Simulation summary

We ran DFT-PBEsol on NiAlSn [F-43m] (on the lattice of NiAlGe) and found that its density of states within about 0.2 eV of the Fermi level is 0.293 states/eV per atom, its mean Fermi velocity is 10.35 10⁵ m/s, its largest spin moment on one atom is 0.000 μB, its Poisson's ratio (Hill average) is 0.365, its longitudinal speed of sound in a polycrystal is 6.360 km/s and its transverse speed of sound in a polycrystal is 2.932 km/s.

We ran DFT-r2SCAN on HfCuSiAs [P4/nmm] and found that its density of states within about 0.2 eV of the Fermi level is 0.158 states/eV per atom.

When tetragonal Ba2TiNbO6 [P4/mmm] is calculated with DFT-PBEsol, the density of states within about 0.2 eV of the Fermi level is 0.217 states/eV per atom.

We ran vdW-DF-C09 on ScNi5 [P6/mmm] (remark: doubtful: the smearing may have much effect on the result) and found that its density of states within about 0.2 eV of the Fermi level is 1.245 states/eV per atom and its largest spin moment on one atom is 0.001 μB.

We ran DFT (LDA) on trigonal Ge3S2Te4 [P3m1] (+0.5% biaxial strain in the (0001) plane) and found that its density of states within about 0.2 eV of the Fermi level is 0.666 states/eV per atom.

We ran MS-PBEl on monoclinic Pd4Au5 [C2/m] and found that its density of states within about 0.2 eV of the Fermi level is 0.626 states/eV per atom.

We ran DFT (LDA) on rhombohedral Mo5Al2C2N [R-3m] and found that its density of states within about 0.2 eV of the Fermi level is 0.821 states/eV per atom.

We ran mBEEF on tetragonal Sr2Pt3LiAs4 [P-4m2] (on the lattice of Sr2Pt3LiSb4) (remark: doubtful) and found that its density of states within about 0.2 eV of the Fermi level is 0.357 states/eV per atom.

When cubic TiWMn4 [F-43m] is calculated with DFT-PBEsol, the density of states within about 0.2 eV of the Fermi level is 1.574 states/eV per atom.

We ran SOGGA11 on Zr3SiP [Cmcm] and found that its density of states within about 0.2 eV of the Fermi level is 0.709 states/eV per atom.

We ran DFT-PBEsol on trigonal Os2Co3Ge [P-3m1] and found that its density of states within about 0.2 eV of the Fermi level is 1.288 states/eV per atom, its spin polarisation near the Fermi level is -21.20 %, its largest spin moment on one atom is 0.581 μB, its magnetocrystalline anisotropy (positive for an easy axis) is -0.060 meV/atom, its magnetocrystalline anisotropy per volume (positive for an easy axis) is -0.796 MJ/m³ and its orbital moment of the most magnetic element is 0.012 μB.

When orthorhombic TiAl2 [Cmcm] is calculated with DFT-HSE06, the density of states within about 0.2 eV of the Fermi level is 0.444 states/eV per atom.